DFT results

Mg2Rh3Sn(111) surface in No. 65 / r2SCAN / WF 4.17 eV
RbPt4Si4 in I4/m, (110) surface / r2SCAN / WF 2.40 eV